## Bi2SiO5 (Cmc21)
the Bethe-Salpeter equation for an X-ray absorption spectrum (on r2SCAN's bands) results
remark: at one of O's 3 sites
BSE absorption cross-section at the first O K-edge peak: 1.67 Mb

## fergusonite YNbO4 (C2/c)
the Bethe-Salpeter equation for an X-ray absorption spectrum (on r2SCAN's bands) results
BSE absorption cross-section at the first O K-edge peak: 1.77 Mb

## triclinic Ca2V2O7 (P-1)
the Bethe-Salpeter equation for an X-ray absorption spectrum (on r2SCAN's bands) results
remark: at one of O's 7 sites
BSE absorption cross-section at the first O K-edge peak: 1.28 Mb

## triclinic Y4Zr3O12 (P-1)
the Bethe-Salpeter equation for an X-ray absorption spectrum (on r2SCAN's bands) results
remark: at one of O's 6 sites
BSE absorption cross-section at the first O K-edge peak: 2.05 Mb